Simulation summary

Task: estimate the rVV10 result for CH7P7O4 [Pc].
Answer: heat of formation -0.4 eV/atom

Q: What does r2SCAN meta-GGA give for In2 Mg1 Sn2 Zn1 [Ibam]?
A: The heat of formation is 0.0 eV/atom.

Task: estimate the WC result for Mg1 O7 Si2 Zn2 [P-42_1m] (remark: doubtful: it includes the strain energy of another functional's geometry).
Answer: heat of formation -2.1 eV/atom

Task: estimate the RPA@r2SCAN result for BaSrSbBr [R3m].
Answer: heat of formation -1.7 eV/atom

Q: What does r2SCAN+SOC give for Mg1 Pt4 Zn1 Zr2 [R-3m] (R-3m chemical order, 50% hetero-pairs) (remark: doubtful: it includes the strain energy of another functional's geometry)?
A: The heat of formation is -0.9 eV/atom.

Task: estimate the HSE06 hybrid DFT result for Se4 W1 Zr1 [Cmm2] (remark: doubtful: it includes the strain energy of another functional's geometry).
Answer: heat of formation -0.9 eV/atom

Q: What does AM05 give for LaTaN2O [Fmmm] (started as C2/m)?
A: The heat of formation is -2.2 eV/atom.

Q: What does r2SCAN meta-GGA give for Au2 In1 Sn4 [R-3m]?
A: The heat of formation is 0.0 eV/atom.

Q: What does DFT (PBEsol) give for Pb2AlBiO6 [Fm-3m]?
A: The heat of formation is -1.5 eV/atom.

Task: estimate the DFT-LDA result for Mg4La2PtAg [Amm2].
Answer: heat of formation -0.5 eV/atom

Task: estimate the HSE06 hybrid DFT result for Ba1 Cd1 Ir1 Zn6 [P3m1].
Answer: heat of formation 0.0 eV/atom

Q: What does RPA@r2SCAN give for AgIrS2 [P-3m1]?
A: The heat of formation is -0.3 eV/atom.